Calculations on B32 CdLi (r2SCAN-optimized geometry) with HSE06 yield a mean Fermi velocity of 12.4 ×10⁵ m/s.
With optB88-vdW//rev-vdW-DF2, we obtain for the reaction RuCl2(CO)2* → RuCl2(CO)* + CO* on Ru(0001) precovered with 4.9 I per nm² (1.02 nm² cell) (remark: this method puts whole depositions too far uphill) a reaction energy (each species adsorbed separately) of -1.11 eV.
With r²SCAN, we obtain for hydrogen interstitial (H_i) in amorphous In-Ga oxide with In:Ga = 2:1 (q = -1, O–H group with O–In = 2.15, 2.18, 2.32 Å and H···O = 1.5 Å to the next O) (remark: a learned potential made the glass; this method's wavenumbers just missed their lab check) a harmonic O-H stretch wavenumber of 2813 cm-1, a O-H bond length of 1.006 Å and a Bader charge of H of 0.62 e.
Calculations on Al_4/hydroxylated α-Al$_{2}$O$_{3}$(0001) with 15.3 μ-OH per nm² (adsorbed without reacting with the surface) with r²SCAN+rVV10 (remark: this method missed its lab check; may include a change of the surface itself; the flat form isn't level) yield an energy of the heaped or upright form less the flat-lying form of -0.97 eV.
Calculations on an O atom (neighbours Zn at 1.92 Å (which has 5 O), Zn at 2.00 Å (4 O), In at 2.09 Å (6 O), In at 2.51 Å (6 O); 2.52 Å from the defect) at interstitial H (charge 0; as H on metal; nearest metals Zn at 1.7 Å, In at 2.1 Å, In at 2.7 Å, In at 3.1 Å and Ga at 3.3 Å) in am-InGaZnO$_{4}$ with LAK on r²SCAN geometries (remark: a learned potential made the glass; the structure isn't a minimum in HSE06; this form is never the stable one in HSE06) yield an isotropic ¹⁷O hyperfine coupling of -35.4 MHz, a principal ¹⁷O hyperfine value (smallest in size) of -18.7 MHz, a principal ¹⁷O hyperfine value (middle in size) of -18.9 MHz and a principal ¹⁷O hyperfine value (largest in size) of -68.6 MHz.
Calculations on the production of NH$_{2}$⁻ plus La(NH$_{2}$) by dissociative attachment of a free electron to vapor-phase La(NH$_{2}$)$_{2}$ with PBE0-D3(BJ)//ωB97X-D3(BJ) (remark: not checked against measurements) yield a thermochemical threshold energy at 0 K of 3.28 eV.
Calculations on a C atom (in C4H10Al; bonded to 3 H and C; 3.3 Å above the adsorbate-free surface's top heavy atom) of reacted AlEt3 (split into C4H10Al (on Mo) and C2H5 (on Mo)) on bare Mo(110) (coverage 0.89 per nm²) with r²SCAN ΔSCF on r²SCAN+rVV10 geometries (remark: its lab check passed, but had no case like this; other products may be lower) yield a core-level C 1s binding energy (from the Fermi level, calibrated to one measured line) of 284.61 eV.
Calculations on Al(C$_{2}$H$_{5}$)$_{3}$Cl* → Al(C$_{2}$H$_{5}$)$_{2}$Cl* + C$_{2}$H$_{5}$* on Al/Rh-terminated RhAl(110) with harmonic transition-state theory on r²SCAN+rVV10//rev-vdW-DF2 (remark: the same calculation in rev-vdW-DF2 missed its lab check on barriers) yield a log10 of the forward rate constant in s⁻¹ (200 °C) of 10.0, a log10 of the forward rate constant in s⁻¹ (300 °C) of 10.4, a log10 of the forward rate constant in s⁻¹ (400 °C) of 10.7 and a log10 of the backward rate constant in s⁻¹ (300 °C, per site at unit coverages) of 3.1.
Calculations on V$_{2}$HfH$_{4}$ (I4$_{1}$/a, no. 88) (r2SCAN-optimized geometry) with HSE06 + Boltzmann transport with a constant mean free path (remark: the same calculation in r2SCAN missed its lab check) yield an ordinary weak-field Hall coefficient at 295 K (negative if electron-like) (field along a) of 0.630 ×10⁻¹⁰ m³/C, an ordinary weak-field Hall coefficient at 295 K (negative if electron-like) (field along c) of -3.77 ×10⁻¹⁰ m³/C and an ordinary weak-field Hall coefficient at 295 K (negative if electron-like) (averaged over directions) of -0.835 ×10⁻¹⁰ m³/C.
With harmonic transition-state theory on rev-vdW-DF2, we obtain for the reaction cyclo[C(CH2CH3)(SiH2)CHCHCHCH]* → cyclo[C(CH2CH3)(SiH)CHCHCHCH]* + H* on Ni/Si-terminated NiSi(010) (axes b < a < c) (remark: this method missed its lab check on barriers) a log10 of the forward rate constant in s⁻¹ (200 °C) of 10.3, a log10 of the forward rate constant in s⁻¹ (300 °C) of 10.9, a log10 of the forward rate constant in s⁻¹ (400 °C) of 11.2 and a log10 of the backward rate constant in s⁻¹ (300 °C, per site at unit coverages) of 8.9.
With r²SCAN, we obtain for antipolar orthorhombic Pbca Hf$_{0.5}$Zr$_{0.5}$O$_{2}$ with cation fractions of 12.5% indium and 12.5% tantalum (zero pressure, one Hf$_{12}$Zr$_{12}$In$_{4}$Ta$_{4}$O$_{64}$ SQS) (remark: not checked against measurements) an energy relative to the polar Pca21 phase of -10.5 meV per formula unit.
Calculations on single Sr adatom on freestanding single-layer h-BN with an N-centred tetravacancy (central N and its three neighbours removed) (saddle-point geometry for through-sheet diffusion) with r²SCAN+rVV10 yield a deformation energy of the sheet of 0.48 eV.
Calculations on the gas-phase reaction GaMe2Ph → GaMe2 + Ph with ωB97M(2)//PBE0-D3(BJ) (remark: not checked against measurements) yield a bond dissociation enthalpy at 298 K of 373.1 kJ/mol.
Calculations on Al(CH3CH(CH2)CH3)(Me-amd) adsorbed on Al/Sc-terminated Al3Sc(111) (Me-amd: N,N'-dimethylacetamidinate) with rev-vdW-DF2 yield a shortest bond from adsorbate Al to surface Al of 2.75 Å, a shortest bond from adsorbate Al to surface Sc of 3.02 Å, a shortest bond from adsorbate N to surface Sc of 2.46 Å, a longest Al-C bond length within the adsorbate of 2.42 Å, a longest C-C bond length within the adsorbate of 1.53 Å and a longest Al-N bond length within the adsorbate of 2.00 Å.
Calculations on an In atom (bonded to 6 O at 2.08 to 2.27 Å) in amorphous In-Ga mixed oxide with a molar In-to-Ga ratio of 3:1 (quenched, defect-free, sample ID 3) with HSE06 on r²SCAN geometries (remark: such values missed their lab check, which had only other elements; a learned potential made the glass) yield a quadrupole coupling C_Q of ¹¹⁵In of 189 MHz.
Calculations on substitutional Ag in α-germanium (M$_{tot}$ = 1 μ_B at q = 0, M$_{tot}$ = 2 μ_B at q = -1) with HSE06 (remark: the spin is unsure) yield a mass-weighted displacement ΔQ between the charge states (0/-1) of 2.17 amu^½ Å and a largest displacement of an atom between the charge states (0/-1) of 0.08 Å.
Calculations on a Ga atom (bonded to 4 O; 2.36 Å from the defect) at interstitial H (charge +1; as a hydroxyl; nearest metals Ga at 2.4 Å, Zn at 2.6 Å, Zn at 2.7 Å, Zn at 2.8 Å and Ga at 3.2 Å) in amorphous oxide with a metal composition of In:Ga:Zn = 1:3:6 with r²SCAN (remark: not checked against measurements; a learned potential made the glass; without the cell's charged background, about 0.2 eV higher per unit of positive charge; with the core hole its sign may differ) yield an initial-state Ga 1s binding-energy shift (relative to its element's mean in the defect-free film) of 0.01 eV and an initial-state Ga 1s binding-energy shift (relative to the same atom without the defect) of 0.28 eV.
Calculations on gaseous SiEtF2 (name: ethyldifluorosilicon) with PBE0-D3(BJ)//ωB97X-D3(BJ) (remark: not checked against measurements) yield a vertical ionization energy of 8.74 eV, an adiabatic ionization energy of 7.57 eV, a vertical electron affinity of 0.82 eV and an anion vertical detachment energy of 2.04 eV.
Calculations on the gas-phase reaction ZnCl2 + H2S → ZnCl(SH) + HCl with PBE0-D3(BJ) (remark: not checked against measurements) yield a reaction enthalpy at 298 K of 28.0 kJ/mol and a reaction entropy at 298 K and 1 bar of 11 J/(mol K).
With PBEsol, we obtain for the Σ7 (321)[-111] symmetric tilt grain boundary in bcc Ta (remark: the same calculation in r2SCAN missed its lab check) a grain boundary energy of 1.263 J/m².
Calculations on the reaction Si-CH3 + HF → Si-F + CH4 of one molecule with one Si-CH3 bond in a-SiCN:H with 39 at.% H (modeled as Si$_{36}$N$_{22}$C$_{28}$H$_{54}$) (single site chosen for a low-energy transition state: bond length 1.86 Å, Si under attack with 2 N and 2 C neighbors, departing C with 3 H and 1 Si neighbors and angles to the bond of 110°, 111° and 112°) with rev-vdW-DF2 on r²SCAN+rVV10 geometries (remark: the same calculation in r2SCAN+rVV10 missed its lab check on reaction energies; the glass is a bond-switching model) yield a reaction energy (from the free gas and the empty glass, with the by-product removed to the gas, negative if favourable) of -1.42 eV.
Calculations on a Si atom (in Cl2Si; bonded to 2 Cl, and to Si and Ge of the surface) of reacted SiCl2 (inserted into a surface Ge-Si bond) on Si$_{0.5}$Ge$_{0.5}$(100)-(2×1):H with one H per dimer atom (θ = 0.82 nm⁻²) with PBEsol ΔSCF on r²SCAN+rVV10 geometries (remark: not checked against measurements; one random arrangement of the alloy; other products may be lower) yield a core-level Si 2p3/2 binding-energy shift (relative to Si bonded to 2 Cl in gaseous SiCl2) of -3.38 eV.
Calculations on a (111) superlattice of perovskite SrTiO3 and BaTiO3 (3 and 1 cation planes in turn, stress-free, space group P1, pseudocubic axes a ≤ b ≤ c) with LDA (remark: not checked against measurements; the cell is polar, so this may be a frozen ferroelectric's response; omits the quantum motion that keeps real SrTiO3 non-polar) yield an ionic polarization from formal charges of 8.4 μC/cm².
Calculations on a Ga atom (bonded to 5 O; 2.72 Å from the defect) at interstitial H (charge +1; as a hydroxyl; nearest metals Ga at 2.4 Å, Zn at 2.5 Å, Zn at 2.5 Å, Ga at 2.7 Å and Ga at 2.8 Å) in amorphous Ga-Zn oxide (Ga:Zn = 2:1) with LAK on r²SCAN geometries (remark: such values missed their lab check; a learned potential made the glass) yield a quadrupole coupling C_Q of ⁷¹Ga of 12.0 MHz.